Calculated properties

| formula | symmetry | system | theory | remark | formation energy relative to that of off-center Cl on Al's site, at the 1a Al site [eV] |
|---|---|---|---|---|---|
| Cu2Al3 | P-3m1 | Cl at a vacancy of Cu near Cu on Al's site, replacing one 1a Al atom | r2SCAN | not checked against measurements | -0.35 |